DFT results

Task: estimate the r2SCAN result for Ru in solid solution in orthorhombic Mo2C in Pbcn (rich limits from the elemental reference phases or the onset of spontaneous vacancy formation, neglecting secondary compound phases) (remark: this method missed its lab check; this route is in doubt).
Answer: Q (V_Mo mechanism, equilibrium, Mo-rich, from the most stable site) 4.84 eV and equilibrium Ea for Mo-vacancy-assisted diffusion from the ground-state site, C-rich 4.59 eV

Q: What does RPBE on r2SCAN geometries give for Cu in solid solution in hexagonal MoC in P-6m2 (rich limits from the elemental reference phases or the onset of spontaneous vacancy formation, neglecting secondary compound phases) (remark: the same calculation in r2SCAN missed its lab check)?
A: The Q (V_Mo mechanism, equilibrium, Mo-rich, from the most stable site) is 7.76 eV, the equilibrium Ea for C-vacancy-assisted diffusion from the ground-state site, Mo-rich is 4.07 eV, the equilibrium Ea for Mo-vacancy-assisted diffusion from the ground-state site, C-rich is 7.39 eV and the Q (V_C mechanism, equilibrium, C-rich, from the most stable site) is 5.18 eV.